Calculated properties

At the PBEsol ΔSCF on r²SCAN+rVV10 geometries level, a surface Ge atom (bonded to H and 3 Si; level with the surface's top heavy atom) of H-terminated Si₀.₅Ge₀.₅(100)-(2×1) (one H per dimer atom) (remark: one random arrangement of the alloy; a 3p hole stands in for the 3d one) shows a Ge 3d5/2 XPS binding energy on the vacuum scale with single-line experimental calibration of 33.88 eV and a ΔBE(Ge 3d5/2) vs. the substrate peak of 0.20 eV.